First-principles data

Within DFT-PBE, neutral Zr<sub>Nb</sub> in ZrNbF<sub>6</sub> (Fm-3m) (32-atom cell) is found to have an average outward displacement of the defect's nearest neighbors of -0.017 Å and a greatest distance moved by any host atom of 0.017 Å.
A (010)-oriented slab of InSn (about 10 Å thick ({110} on the underlying cubic axes)) was studied in PBE+D3 (remark: doubtful), where its near-Fermi-level density of states (DOS, window half-width ≈ 0.2 eV) equals 0.463 states/eV per atom.